First-principles data

SnReS2Se2 [P-6m2] by GGA-PBEsol → density of states N(E) averaged over approximately E_F ± 0.2 eV 0.486 states/eV per atom
TiBiCo2O6 [R3] by PET-OMat-S (machine-learned potential) → lowest optical phonon frequency at Γ (imaginary shown as negative) 115.2 cm-1
CdIn2Se4 [I-4], on the lattice of ZnIn2Se4 by HSE06@PBE → theoretical band gap E_g 1.6 eV [lab value: unstrained CdIn2Se4 (β, I-4): band gap = 1.3 eV (indirect, absorption edge)]
Sr2MgIrO6 [Fm-3m], -2.4% biaxial strain in the (001) plane by GGA-PBE (remark: not the ground state) → magnetization M 0.2 μB/atom
rock-salt zirconium mononitride [Fm-3m], +3% isotropic strain within the (110) plane by GGA-PBEsol (remark: without LO-TO splitting) → highest-frequency Γ mode without LO–TO splitting 486 cm-1
NbSbCl [R3m] by r²SCAN (remark: doubtful: it includes the strain energy of another functional's geometry) → formation energy -0.6 eV atom⁻¹
Cu3HgC [Pm-3m], -2.4% isotropic strain within the (001) plane by GGA-PBE → atomic volume 13 Å3/atom
Bi4SSeTe4 [C2/m], pressure: 4 GPa by PET-MAD-S 1.6+D3(BJ) (machine-learned potential) → atomic volume 29 Å3/atom